Formula	Symmetry	Case	Theory	Remark	Maximum displacement of a host atom from its unrelaxed position [Å]
InGa4P3As2	I-4m2	neutral P self-interstitial (P_{i}), simulation box of 30 atoms	r2SCAN	-	0.843
Ba3Cu4P4	P-3m1	neutral P interstitial, 33-atom cell	r2SCAN	-	1.577
Ti6NiBi2	P31m	neutral O interstitial, 27-atom cell	r2SCAN	-	0.145
Sc4ZrO	P-1	neutral He interstitial, 36-atom cell	r2SCAN	-	0.144
ScNbB3	Cmcm	neutral B self-interstitial (B_{i}), simulation box of 50 atoms	r2SCAN	-	0.309
HfMoO4	I4_1/amd	neutral Xe interstitial defect (Xe_{i}), simulation box of 24 atoms	r2SCAN	doubtful	2.402
La6RuPt2Pd	R3	neutral H interstitial defect (H_{i}), simulation box of 30 atoms	r2SCAN	-	0.117
Ta2VO6	P-31m	neutral H interstitial defect (H_{i}), simulation box of 27 atoms	r2SCAN	-	0.164
SrMg3Ag2	P6/mmm	neutral Ag self-interstitial (Ag_{i}), simulation box of 36 atoms	r2SCAN	-	0.486
Zr2C	P-3m1	neutral Zr self-interstitial (Zr_{i}), simulation box of 27 atoms	r2SCAN	-	0.202
Y3PtAuAgIn3	P3	neutral Y self-interstitial (Y_{i}), simulation box of 27 atoms	r2SCAN	-	0.832
YRhAu2	P4/mmm	neutral Ar interstitial defect (Ar_{i}), simulation box of 32 atoms	r2SCAN	-	2.923